First-principles data

Crystal & System & Functional & Remark & Result \\
\hline
a-InGaO (In:Ga = 1:1) & O atom (neighbours Ga at 1.86 Å (which has 5 O), In at 2.10 Å (5 O), In at 2.17 Å (6 O), Ga at 2.31 Å (5 O)), defect-free quenched configuration #2, spectral broadening 1 eV, measured ZnO peak used as the energy calibration standard & r2SCAN with half a core hole & not checked against measurements; a learned potential made the glass & oxygen K-edge photoabsorption cross section at peak 1 of 3 0.87 Mb; maximum cross-section σ$_{max}$ of O K-edge absorption peak 2 of 3 0.80 Mb; oxygen K-edge X-ray absorption cross section at peak 3 of 3 1.23 Mb \\
amorphous In-Ga-Zn-O (In:Ga:Zn = 1:3:2) & O atom (of a hydroxyl; neighbours Zn at 1.94 Å (which has 4 O), Zn at 1.98 Å (4 O), Zn at 2.16 Å (4 O); H at 0.998 Å; 1.0 Å from the defect) at interstitial H (charge +1; as a hydroxyl; nearest metals Zn at 2.2 Å, Zn at 2.4 Å, Ga at 2.4 Å, Zn at 2.5 Å and Zn at 2.5 Å), broadened by 1 eV, energy scale aligned to the experimental peak of ZnO & r2SCAN with half a core hole & not checked against measurements; a learned potential made the glass & oxygen K-edge photoabsorption cross section at peak 1 of 2 1.05 Mb; maximum cross-section σ$_{max}$ of O K-edge absorption peak 2 of 2 1.21 Mb \\
amorphous In-Ga-Zn-O (In:Ga:Zn = 4:2:3) & O atom (neighbours Zn at 2.02 Å (which has 5 O), Zn at 2.04 Å (4 O), In at 2.17 Å (6 O), In at 2.21 Å (5 O)), defect-free quenched configuration #3, spectral broadening 1 eV, measured ZnO peak used as the energy calibration standard & r2SCAN with half a core hole & not checked against measurements; a learned potential made the glass & oxygen K-edge photoabsorption cross section at peak 1 of 3 1.30 Mb; maximum cross-section σ$_{max}$ of O K-edge absorption peak 2 of 3 0.87 Mb; oxygen K-edge X-ray absorption cross section at peak 3 of 3 0.77 Mb \\
amorphous In-Ga-Zn oxide (In:Ga:Zn = 10:1:1) & O atom (neighbours In at 2.15 Å (which has 3 O), In at 2.17 Å (5 O), In at 2.19 Å (5 O), In at 2.37 Å (6 O); 2.45 Å from the defect) at an O vacancy (charge 0; the missing O was bonded to 3 In; nearest metals In at 1.5 Å, In at 1.9 Å, In at 2.6 Å, In at 3.0 Å and In at 3.5 Å), 1 eV broadening, energy scale calibrated to ZnO's measured peak & LAK with a full core hole on r2SCAN geometries & not checked against measurements; a learned potential made the glass & oxygen K-edge photoabsorption cross section at peak 1 of 2 1.04 Mb; maximum cross-section σ$_{max}$ of O K-edge absorption peak 2 of 2 0.61 Mb \\
amorphous In-Ga-Zn oxide (In:Ga:Zn = 2:1:1) & O atom (neighbours Zn at 1.90 Å (which has 4 O), Ga at 1.97 Å (5 O), In at 2.05 Å (6 O)), defect-free, quenched sample 3, 1 eV broadening, energy scale calibrated to ZnO's measured peak & LAK with a full core hole on r2SCAN geometries & not checked against measurements; a learned potential made the glass & oxygen K-edge photoabsorption cross section at peak 1 of 4 0.91 Mb; maximum cross-section σ$_{max}$ of O K-edge absorption peak 2 of 4 0.63 Mb; oxygen K-edge X-ray absorption cross section at peak 3 of 4 0.57 Mb; maximum cross-section of the 4th of 4 peaks in the O K-edge absorption spectrum 0.57 Mb \\
amorphous In-Ga-Zn-O (In:Ga:Zn = 2:1:2) & O atom (neighbours Zn at 1.98 Å (which has 4 O), In at 2.04 Å (4 O), In at 2.16 Å (5 O), Zn at 2.17 Å (5 O)), quench 1, defect-free, rearranged to lower energy, 1 eV broadening, energies calibrated to expt. ZnO peak & LAK with a full core hole on r2SCAN geometries & not checked against measurements; a learned potential made the glass & oxygen K-edge photoabsorption cross section at peak 1 of 3 0.80 Mb; maximum cross-section σ$_{max}$ of O K-edge absorption peak 2 of 3 1.03 Mb; oxygen K-edge X-ray absorption cross section at peak 3 of 3 0.51 Mb \\
InGaZnO$_{4}$ in the amorphous phase & O atom (neighbours Ga at 1.86 Å (which has 5 O), In at 2.02 Å (6 O), In at 2.11 Å (6 O)), defect-free quenched configuration #6, spectral broadening 1 eV, measured ZnO peak used as the energy calibration standard & r2SCAN with half a core hole & not checked against measurements; a learned potential made the glass & oxygen K-edge photoabsorption cross section at peak 1 of 3 0.61 Mb; maximum cross-section σ$_{max}$ of O K-edge absorption peak 2 of 3 1.20 Mb; oxygen K-edge X-ray absorption cross section at peak 3 of 3 0.41 Mb \\
amorphous In-Ga-Zn-O (In:Ga:Zn = 3:1:2) & O atom (neighbours Ga at 1.81 Å (which has 5 O), Zn at 2.01 Å (4 O), In at 2.09 Å (6 O), In at 2.48 Å (6 O)), defect-free quenched configuration #2, spectral broadening 1 eV, measured ZnO peak used as the energy calibration standard & r2SCAN with a full core hole & not checked against measurements; a learned potential made the glass & oxygen K-edge photoabsorption cross section at peak 1 of 5 0.86 Mb; maximum cross-section σ$_{max}$ of O K-edge absorption peak 2 of 5 0.94 Mb; oxygen K-edge X-ray absorption cross section at peak 3 of 5 0.85 Mb; maximum cross-section of the 4th of 5 peaks in the O K-edge absorption spectrum 0.58 Mb; maximum cross-section of the 5th of 5 peaks in the O K-edge absorption spectrum 0.42 Mb \\
amorphous In-Ga-Zn-O (In:Ga:Zn = 1:3:6) & mean spectrum of 8 random O atoms, defect-free quenched configuration #1, spectral broadening 1 eV, measured ZnO peak used as the energy calibration standard & LAK with a full core hole on r2SCAN geometries & not checked against measurements; a learned potential made the glass & oxygen K-edge photoabsorption cross section at peak 1 of 2 0.88 Mb; maximum cross-section σ$_{max}$ of O K-edge absorption peak 2 of 2 0.85 Mb \\
amorphous In-Ga-Zn-O (In:Ga:Zn = 5:1:3) & O atom (neighbours Zn at 1.84 Å (which has 3 O), Zn at 2.01 Å (5 O), In at 2.18 Å (6 O), In at 2.22 Å (6 O); 3.13 Å from the defect) at an O vacancy (charge +2; the missing O was bonded to 1 Ga and 2 Zn; nearest metals Zn at 2.4 Å, Zn at 2.5 Å, Ga at 2.7 Å, In at 2.9 Å and Ga at 3.4 Å), broadened by 1 eV, energy scale aligned to the experimental peak of ZnO & LAK with a full core hole on r2SCAN geometries & not checked against measurements; a learned potential made the glass & oxygen K-edge photoabsorption cross section at peak 1 of 3 0.74 Mb; maximum cross-section σ$_{max}$ of O K-edge absorption peak 2 of 3 0.87 Mb; oxygen K-edge X-ray absorption cross section at peak 3 of 3 0.64 Mb \\
amorphous In-Ga-Zn-O (In:Ga:Zn = 5:1:6) & O atom (of a hydroxyl; neighbours In at 2.15 Å (which has 6 O), In at 2.19 Å (6 O), In at 2.37 Å (5 O); H at 0.971 Å; 0.97 Å from the defect) at interstitial H (charge +1; as a hydroxyl; nearest metals In at 2.6 Å, In at 2.6 Å, In at 2.7 Å, In at 2.8 Å and Zn at 3.5 Å), broadened by 1 eV, energy scale aligned to the experimental peak of ZnO & r2SCAN with half a core hole & not checked against measurements; a learned potential made the glass; includes a lasting rearrangement of the glass & oxygen K-edge photoabsorption cross section at peak 1 of 2 1.07 Mb; maximum cross-section σ$_{max}$ of O K-edge absorption peak 2 of 2 0.74 Mb \\
amorphous In-Ga-Zn-O (In:Ga:Zn = 4:1:1) & O atom (of a hydroxyl; neighbours Zn at 2.08 Å (which has 4 O), In at 2.17 Å (5 O), In at 2.31 Å (5 O); H at 1.009 Å; 1.01 Å from the defect) at interstitial H (charge +1; as a hydroxyl; nearest metals Zn at 2.4 Å, In at 2.5 Å, In at 2.6 Å, In at 2.7 Å and In at 2.7 Å), broadened by 1 eV, energy scale aligned to the experimental peak of ZnO & r2SCAN with a full core hole & not checked against measurements; a learned potential made the glass & oxygen K-edge photoabsorption cross section at peak 1 of 2 0.59 Mb; maximum cross-section σ$_{max}$ of O K-edge absorption peak 2 of 2 1.53 Mb \\
amorphous In-Ga-Zn-O (In:Ga:Zn = 1:1:2) & O atom (neighbours Ga at 1.87 Å (which has 4 O), Zn at 1.96 Å (4 O), Zn at 1.99 Å (4 O), Zn at 2.12 Å (4 O); 3.94 Å from the defect) at an O vacancy (charge +2; the missing O was bonded to 2 In and 2 Zn; nearest metals In at 2.0 Å, Zn at 2.4 Å, In at 2.5 Å, Zn at 3.2 Å and Zn at 3.3 Å), broadened by 1 eV, energy scale aligned to the experimental peak of ZnO & r2SCAN with half a core hole & not checked against measurements; a learned potential made the glass; includes a lasting rearrangement of the glass & σ$_{abs}$ at the only O K-edge peak 1.34 Mb \\
amorphous In-Ga-Zn oxide (In:Ga:Zn = 1:2:1) & O atom (neighbours Zn at 1.98 Å (which has 5 O), Ga at 2.01 Å (5 O), In at 2.18 Å (5 O), In at 2.25 Å (5 O); 2.79 Å from the defect) at an O vacancy (charge +2; the missing O was bonded to 3 In; nearest metals In at 2.3 Å, In at 2.5 Å, In at 2.7 Å, Ga at 3.3 Å and Ga at 3.9 Å), 1 eV broadening, energy scale calibrated to ZnO's measured peak & r2SCAN with a full core hole & not checked against measurements; a learned potential made the glass & oxygen K-edge photoabsorption cross section at peak 1 of 5 0.90 Mb; maximum cross-section σ$_{max}$ of O K-edge absorption peak 2 of 5 0.86 Mb; oxygen K-edge X-ray absorption cross section at peak 3 of 5 0.57 Mb; maximum cross-section of the 4th of 5 peaks in the O K-edge absorption spectrum 0.58 Mb; maximum cross-section of the 5th of 5 peaks in the O K-edge absorption spectrum 0.46 Mb \\
Ga$_{2}$O$_{3}$ in the amorphous phase & O atom (neighbours Ga at 1.84 Å (which has 4 O), Ga at 1.90 Å (5 O), Ga at 1.91 Å (3 O); 3.06 Å from the defect) at an O vacancy (charge 0; the missing O was bonded to 3 Ga; nearest metals Ga at 1.5 Å, Ga at 1.7 Å, Ga at 2.2 Å, Ga at 3.3 Å and Ga at 3.5 Å), broadened by 1 eV, energy scale aligned to the experimental peak of ZnO & LAK with a full core hole on r2SCAN geometries & not checked against measurements; a learned potential made the glass & oxygen K-edge photoabsorption cross section at peak 1 of 4 0.92 Mb; maximum cross-section σ$_{max}$ of O K-edge absorption peak 2 of 4 0.97 Mb; oxygen K-edge X-ray absorption cross section at peak 3 of 4 0.48 Mb; maximum cross-section of the 4th of 4 peaks in the O K-edge absorption spectrum 0.32 Mb \\
amorphous In-Ga-Zn-O (In:Ga:Zn = 3:1:1) & O atom (neighbours Ga at 1.85 Å (which has 4 O), In at 2.10 Å (5 O), In at 2.19 Å (6 O)), defect-free quenched configuration #2, spectral broadening 1 eV, measured ZnO peak used as the energy calibration standard & r2SCAN with a full core hole & not checked against measurements; a learned potential made the glass & oxygen K-edge photoabsorption cross section at peak 1 of 2 1.31 Mb; maximum cross-section σ$_{max}$ of O K-edge absorption peak 2 of 2 0.73 Mb \\
amorphous In-Ga-Zn-O (In:Ga:Zn = 1:1:4) & O atom (neighbours Zn at 1.93 Å (which has 4 O), Zn at 1.94 Å (4 O), Zn at 1.94 Å (4 O), In at 2.16 Å (6 O)), defect-free quenched configuration #2, spectral broadening 1 eV, measured ZnO peak used as the energy calibration standard & r2SCAN with half a core hole & not checked against measurements; a learned potential made the glass & oxygen K-edge photoabsorption cross section at peak 1 of 4 0.83 Mb; maximum cross-section σ$_{max}$ of O K-edge absorption peak 2 of 4 0.92 Mb; oxygen K-edge X-ray absorption cross section at peak 3 of 4 1.00 Mb; maximum cross-section of the 4th of 4 peaks in the O K-edge absorption spectrum 0.75 Mb \\
amorphous In2O3 & O atom (neighbours In at 2.11 Å (which has 5 O), In at 2.15 Å (5 O), In at 2.27 Å (6 O), In at 2.36 Å (6 O)), defect-free, quenched sample 1, 1 eV broadening, energy scale calibrated to ZnO's measured peak & LAK with a full core hole on r2SCAN geometries & not checked against measurements; a learned potential made the glass & oxygen K-edge photoabsorption cross section at peak 1 of 4 0.94 Mb; maximum cross-section σ$_{max}$ of O K-edge absorption peak 2 of 4 0.80 Mb; oxygen K-edge X-ray absorption cross section at peak 3 of 4 0.81 Mb; maximum cross-section of the 4th of 4 peaks in the O K-edge absorption spectrum 0.39 Mb \\
a-InZnO (In:Zn = 1:1) & O atom (neighbours Zn at 1.93 Å (which has 4 O), Zn at 1.96 Å (4 O), Zn at 2.01 Å (4 O), In at 2.22 Å (6 O)), defect-free quenched configuration #3, spectral broadening 1 eV, measured ZnO peak used as the energy calibration standard & r2SCAN with half a core hole & not checked against measurements; a learned potential made the glass & oxygen K-edge photoabsorption cross section at peak 1 of 2 1.21 Mb; maximum cross-section σ$_{max}$ of O K-edge absorption peak 2 of 2 0.37 Mb \\